Computed values

## Y3In2Al2GaN8 in Cm, neutral Y-on-In antisite (site 2 of 2), 32-atom cell, from the pure elements
PBEsol results
formation enthalpy: -3.94 eV

## Sr3HfTi2O9 in P-3m1
PBE results
density: 5.861 g/cm3
mean nearest-neighbour distance: 2.139 Å
unit-cell parameter a: 5.662 Å
c lattice constant: 6.951 Å
average distance d_avg from Sr to the 12 nearest atoms: 2.834 Å

## rhombohedral BTO, substitutional N on the O site (NO), 4.76% N
PBE results
c lattice constant: 7.115 Å
mean shortest interatomic distance from the doping site: 1.993 Å
relative change in volume per atom: 1.141 %

## D019 trititanium aluminide, (0001) slab, 11.5 Å film
PBEsol results
work function Φ: 4.27 eV

## GeBi2Te4, sheet, under +3% of biaxial strain in its plane
HSE06 results
remark: doubtful: the step to a band edge, which was taken from another method's bands, may not hold here
calculated widest gap in the density of states around E_F: 0.336 eV
calculated HOMO-LUMO gap: 0.336 eV

## CoFe, (110) film, about 10 Å thick, with Al for the outermost Fe
PBEsol results
magnetization M: 1.43 Bohr magnetons per atom

## K2BrCl in P4/mmm, No. 123, neutral vacancy on the Cl sublattice (VCl), 32-atom cell, from the pure elements
r²SCAN results
formation enthalpy: 4.87 eV

## Al2PAs in Pmn21, No. 31, (110) slab, 3.4 Å film
PBEsol results
surface energy: 0.66 J m-2

## MgZnO2 in P3m1, No. 156, (11-20) slab, 8.2 Å film
HSE06+D3(BJ) results
EA: 3.18 eV

## rock-salt cesium fluoride in Fm-3m, No. 225, (110) slab, 6.3 Å film
LDA results
remark: doubtful: it includes the strain energy of another functional's geometry
surface energy: 0.38 J m-2

## magnesium diselenite in Pbcn, No. 60, substitutional In on the Se site (InSe), 1 in 8
PBE results
remark: doubtful: it includes the strain energy of another functional's geometry
energy of substitution: 0.44 eV

## Mg2CdZnO4 in P4/mmm, N substituting for O (next to 2 Cd and 4 Mg), 1 in 16
PBEsol results
energy of substitution: 4.49 eV

## TaNb in P4/nmm, Hf substituting for Ta (next to 4 Nb and 4 Ta), 25% Hf
LDA+SOC results
density of states within about 0.4 eV of the Fermi energy: 1.446 states/eV per atom

## perovskite potassium trifluorozincate
LDA results
calculated electronic band gap: 3.67 eV

## elemental silver
PBEsol results
density of states within about 0.4 eV of the Fermi energy: 0.280 states/eV per atom
Drude plasma energy ħω_p averaged over directions: 9.207 eV
direction-averaged ρλ: 8.364 10⁻¹⁶ Ω m²
experiment: plasma energy = 9 eV (approximate, Drude plasma energy)

## LaMnSi2 in Cmcm, No. 63, (001) slab, 8.0 Å film
PBEsol results
work function Φ: 3.70 eV